Computed values

DFT-r2SCAN gives Ru_i in tungsten trioxide (P2_1/c) (remark: the spin is unsure; a lower state may be missing) a μ_Ru in the PAW sphere at defect charge state q = +5 of 2.03 μ_B, a μ_Ru in the PAW sphere at defect charge state q = +4 of 1.52 μ_B and a μ_Ru in the PAW sphere at defect charge state q = +3 of 0.86 μ_B.